Calculated properties

When an O atom (bonded to 2 In and 2 Zn; 3.27 Å from the defect) at an O vacancy holding one H (charge -1; as H on metal; the missing O was bonded to 3 In and 1 Zn; nearest metals Zn at 1.9 Å, In at 2.2 Å, In at 2.2 Å, In at 2.8 Å and Zn at 3.5 Å) in In-Ga-Zn oxide (amorphous, 2:1:1 metal atomic ratio) is calculated with LAK on r2SCAN geometries (remark: such values missed their lab check; a learned potential made the glass; it may ionize in a larger cell; metals trap two of the electrons, and in HSE06 such forms are almost never as stable as charge +1), the C_Q (e²qQ/h) of ¹⁷O is -2.03 MHz.

When an O atom (bonded to 1 In and 2 Ga at 1.84 to 2.22 Å) in amorphous InGaZnO4 (defect-free, quenched sample 7) is calculated with LAK on r2SCAN geometries (remark: such values missed their lab check; a learned potential made the glass), the C_Q (e²qQ/h) of ¹⁷O is 4.69 MHz.

When an O atom (bonded to 2 Ga and 1 Zn; 3.34 Å from the defect) at an O vacancy (charge +2; the missing O was bonded to 2 Ga and 1 Zn; nearest metals Zn at 2.2 Å, Ga at 2.3 Å, Ga at 2.3 Å, Ga at 3.0 Å and Ga at 3.2 Å) in amorphous In-Ga-Zn oxide (In:Ga:Zn = 1:2:1) is calculated with HSE06 on r2SCAN geometries (remark: such values missed their lab check; a learned potential made the glass), the C_Q (e²qQ/h) of ¹⁷O is 4.83 MHz.

When an O atom (bonded to 1 Ga and 2 Zn at 1.82 to 1.97 Å) in amorphous In-Ga-Zn oxide (In:Ga:Zn = 1:3:2) (defect-free, quenched sample 4) is calculated with HSE06 on r2SCAN geometries (remark: such values missed their lab check; a learned potential made the glass), the C_Q (e²qQ/h) of ¹⁷O is 4.13 MHz.

When an O atom (bonded to 2 In, 1 Ga and 1 Zn; 3.41 Å from the defect) at interstitial H (charge +1; as a hydroxyl; nearest metals In at 2.5 Å, In at 2.6 Å, In at 2.7 Å, In at 2.7 Å and In at 3.0 Å) in In-Ga-Zn oxide (amorphous, 5:1:3 metal atomic ratio) is calculated with DFT (r2SCAN) (remark: such values missed their lab check; a learned potential made the glass), the C_Q (e²qQ/h) of ¹⁷O is -3.65 MHz and the asymmetry parameter of the nuclear quadrupole interaction is 0.13.

We ran DFT (r2SCAN) on an O atom (bonded to 3 Ga; 2.43 Å from the defect) at an O vacancy holding two H (charge 0; as two H on metals; the missing O was bonded to 4 Ga; nearest metals Ga at 1.8 Å, Ga at 2.1 Å, Ga at 2.2 Å, Ga at 2.3 Å and Ga at 3.2 Å) in Ga2O3 with an amorphous structure (remark: such values missed their lab check; a learned potential made the glass) and found that its C_Q (e²qQ/h) of ¹⁷O is 7.49 MHz and its asymmetry parameter of the nuclear quadrupole interaction is 0.13.

When an O atom (bonded to 4 In; 3.18 Å from the defect) at interstitial H (charge -1; as H on metal; nearest metals In at 1.8 Å, In at 2.0 Å, In at 3.1 Å, In at 3.4 Å and In at 3.4 Å) in In2O3 with an amorphous structure is calculated with DFT (r2SCAN) (remark: such values missed their lab check; a learned potential made the glass; usually not the lowest form at this charge; includes a lasting rearrangement of the glass), the C_Q (e²qQ/h) of ¹⁷O is 2.15 MHz and the asymmetry parameter of the nuclear quadrupole interaction is 0.17.

When an O atom (bonded to 4 In; 3.30 Å from the defect) at an O vacancy (charge +2; the missing O was bonded to 2 In and 1 Zn; nearest metals In at 2.1 Å, Zn at 2.2 Å, In at 2.6 Å, In at 3.3 Å and In at 3.4 Å) in In-Ga-Zn oxide (amorphous, 10:1:1 metal atomic ratio) is calculated with LAK on r2SCAN geometries (remark: such values missed their lab check; a learned potential made the glass), the C_Q (e²qQ/h) of ¹⁷O is 2.33 MHz.

We ran HSE06 on r2SCAN geometries on an O atom (bonded to 3 In; 2.83 Å from the defect) at interstitial H (charge -1; as a hydroxyl; nearest metals In at 2.6 Å, Zn at 2.7 Å, In at 2.7 Å, In at 2.7 Å and In at 2.8 Å) in In-Ga-Zn oxide (amorphous, 2:1:2 metal atomic ratio) (remark: such values missed their lab check; a learned potential made the glass; it may ionize in a larger cell; metals trap two of the electrons, and in HSE06 such forms are almost never as stable as charge +1; includes a lasting rearrangement of the glass) and found that its C_Q (e²qQ/h) of ¹⁷O is 4.72 MHz.

We ran HSE06 on r2SCAN geometries on an O atom (bonded to 2 In and 1 Ga; 2.72 Å from the defect) at an O vacancy holding one H (charge -1; as H on metal; the missing O was bonded to 2 Ga and 1 Zn; nearest metals In at 1.8 Å, Zn at 2.1 Å, Ga at 2.7 Å, In at 3.0 Å and Ga at 3.1 Å) in In-Ga-Zn oxide (amorphous, 1:1:2 metal atomic ratio) (remark: such values missed their lab check; a learned potential made the glass; it may ionize in a larger cell; metals trap two of the electrons, and in HSE06 such forms are almost never as stable as charge +1) and found that its C_Q (e²qQ/h) of ¹⁷O is 4.89 MHz.

We ran DFT (r2SCAN) on an O atom (bonded to 2 In and 2 Zn at 2.05 to 2.18 Å) in non-crystalline In-Zn oxide of metal composition In:Zn = 1:3 (pristine, quenched model 1) (remark: such values missed their lab check; a learned potential made the glass) and found that its C_Q (e²qQ/h) of ¹⁷O is -1.93 MHz and its asymmetry parameter of the nuclear quadrupole interaction is 0.20.

When an O atom (bonded to 3 In and 1 Ga; 3.45 Å from the defect) at an O vacancy holding one H (charge -1; as H on metal; the missing O was bonded to 3 In; nearest metals In at 1.7 Å, In at 1.9 Å, In at 2.4 Å, Ga at 3.4 Å and In at 3.4 Å) in non-crystalline In-Ga oxide of metal composition In:Ga = 1:1 is calculated with HSE06 on r2SCAN geometries (remark: such values missed their lab check; a learned potential made the glass; metals trap two of the electrons, and in HSE06 such forms are almost never as stable as charge +1), the C_Q (e²qQ/h) of ¹⁷O is 3.21 MHz.